HSE06 on r2SCAN+rVV10 geometries gives a slab model of the tetragonal HfO2 (110) surface (P42/nmc, free-standing, 2 cation layers) (Miller indices referred to a 3.6 × 3.6 × 5.2 Å cell, 2 H2O adsorbed per 26 Å² surface cell on each side) (remark: the same calculation in r2SCAN+rVV10 missed its lab check) a surface energy σ (mean of both faces, relative to the crystal and free H2O at 0 K) of -0.1 J/m². HSE06 on r2SCAN+rVV10 geometries gives a slab model of the tetragonal Hf0.5Zr0.5O2 (110) surface (P42/nmc, free-standing, 6 cation layers) (indexed on a 3.6 × 3.6 × 5.2 Å cell, Hf and Zr in alternate planes, at +1.5% biaxial strain, bare, held to its symmetry) (remark: not checked against measurements; keeps its phase only while its symmetry is held) a surface energy σ (mean of both faces, relative to the equally strained crystal) of 1.9 J/m², a formation energy from unstrained monoclinic (P21/c) bulk of 682.2 meV per cation and an absolute electrostatic potential energy difference between the vacuum regions on either side of the slab of 0.00 eV. RPBE on rescaled PBEsol geometries gives the (223) surface plane of CoSi2 (cobalt disilicide) (fluorite-type, no reconstruction, stepped surface with (111) terraces ending in a full Si-Co-Si layer, edge termination ranked third in stability by PBEsol at the midpoint of the chemical potential range, minimum coordination number 4 (on Co), Si-deficient by 1 atom per period with respect to the crystal and its terraces) (remark: not checked against measurements) a surface energy σ (chemical potentials midway between the pure elements' limits) of 1.6 J/m². r2SCAN+rVV10 predicts that a free-standing (011) film of 8 cation layers cut from polar orthorhombic (Pca21) ZrO2 (polar axis c, at +1.5% biaxial strain, with 1 × (OH⁻ added on the positive face and H⁺ added on the negative face) per 39 Å² cell) (remark: not checked against measurements) has a surface energy σ (mean of both faces, relative to the equally strained crystal and free H2O at 0 K) of 1.3 J/m², an energy relative to the bulk monoclinic (P21/c) phase without strain and free H2O at 0 K of 460.9 meV per cation and an energy of the equally strained parent crystal relative to the unstrained bulk monoclinic (P21/c) phase of 51.0 meV per cation. one-shot HSE06 on r2SCAN+rVV10 orbitals and geometries predicts that a suspended 4-cation-layer-thick TiO2 membrane cut parallel to the (101) plane of anatase (I41/amd) (1 adsorbed H2O per face in a 2×1 cell (39 Å²)) (remark: the same calculation in r2SCAN+rVV10 missed its lab check) has a surface energy σ (mean of both faces, relative to the crystal and free H2O at 0 K) of 0.3 J/m² and an average adsorption energy E_ads per H2O molecule, referenced to the clean slab (negative if favourable) of -0.717 eV.